DFT results

| Crystal | System | Functional | Remark | Result |
|---|---|---|---|---|
| a-In-Zn-O (cation ratio In:Zn = 5:1) | In atom (bonded to 5 O; 3.96 Å from the defect) at an O vacancy (charge 0; the missing O was bonded to 3 In; nearest metals In at 1.7 Å, In at 1.8 Å, In at 2.1 Å, In at 3.5 Å and In at 3.8 Å) | HSE06 on r²SCAN geometries | such values missed their lab check, which had only other elements; a learned potential made the glass; it may ionize in a larger cell | indium-115 quadrupolar coupling C_Q 240 MHz |
| a-In-Zn-O (cation ratio In:Zn = 2:1) | In atom (bonded to 5 O; 3.31 Å from the defect) at interstitial H (charge +1; as a hydroxyl; nearest metals Zn at 2.4 Å, Zn at 2.5 Å, Zn at 2.5 Å, In at 2.8 Å and Zn at 2.9 Å) | HSE06 on r²SCAN geometries | such values missed their lab check, which had only other elements; a learned potential made the glass | indium-115 quadrupolar coupling C_Q -144 MHz |
| InGaZnO4 (amorphous, quench rate = 270 K/ps) | In atom (bonded to 5 O; 3.38 Å from the defect) at interstitial H (charge +1; as a hydroxyl; nearest metals Ga at 2.4 Å, Zn at 2.5 Å, Ga at 3.2 Å, Ga at 3.3 Å and In at 3.4 Å) | r2SCAN | such values missed their lab check, which had only other elements; a learned potential made the glass | indium-115 quadrupolar coupling C_Q -97 MHz; quadrupolar asymmetry 0.04 |
| In2O3 in the amorphous state | In atom (bonded to 5 O; to 6 O without the defect; 2.45 Å from the defect) at an O vacancy holding two H (charge 0; as two H on metals; the missing O was bonded to 4 In; nearest metals In at 2.0 Å, In at 2.2 Å, In at 2.3 Å, In at 2.4 Å and In at 3.3 Å) | LAK on r²SCAN geometries | such values missed their lab check, which had only other elements; a learned potential made the glass | indium-115 quadrupolar coupling C_Q 108 MHz |
| a-In-Ga-O (cation ratio In:Ga = 2:1) | In atom (bonded to 6 O; 3.95 Å from the defect) at an O vacancy with one H 2.6 Å away (charge -1; as H on metal; the missing O was bonded to 2 In and 1 Ga; the metals nearest to the vacant site are In at 1.4 Å, In at 1.9 Å, Ga at 2.2 Å, In at 3.4 Å and In at 3.4 Å) | LAK on r²SCAN geometries | such values missed their lab check, which had only other elements; a learned potential made the glass; metals trap two of the electrons, and in HSE06 such forms are almost never as stable as charge +1; the sign means little, as η is near 1 | indium-115 quadrupolar coupling C_Q 182 MHz |
| a-In-Ga-O (cation ratio In:Ga = 1:1) | In atom (with a share of the trapped electrons; neighbours O at 2.18, 2.19, 2.22, 2.31 and 2.49 Å; nearest metal Ga at 2.79 Å; 4.82 Å from the defect) at an O vacancy holding one H (charge -1; as H on metal; the missing O was bonded to 1 In and 2 Ga; nearest metals Ga at 1.7 Å, In at 2.0 Å, Ga at 3.0 Å, Ga at 3.5 Å and Ga at 3.5 Å) | LAK on r²SCAN geometries | such values missed their lab check, which had only other elements; a learned potential made the glass; it may ionize in a larger cell; metals trap two of the electrons, and in HSE06 such forms are almost never as stable as charge +1; includes a lasting rearrangement of the glass | indium-115 quadrupolar coupling C_Q -202 MHz; quadrupolar asymmetry 0.54 |
| amorphous 10:1:1 indium-gallium-zinc oxide | In atom (bonded to 6 O at 2.10 to 2.24 Å), no defects, quench #7 | r²SCAN with semicore states | such values missed their lab check, which had only other elements; a learned potential made the glass | indium-115 quadrupolar coupling C_Q 256 MHz |
| amorphous 3:2:1 indium-gallium-zinc oxide | In atom (bonded to 6 O; 3.65 Å from the defect) (the lower in coupling of 2 such) at interstitial H (charge -1; as H on metal; nearest metals Ga at 1.6 Å, Ga at 2.9 Å, In at 3.0 Å, Zn at 3.5 Å and Ga at 3.5 Å) | LAK on r²SCAN geometries | such values missed their lab check, which had only other elements; a learned potential made the glass; usually not the lowest form at this charge | indium-115 quadrupolar coupling C_Q -113 MHz |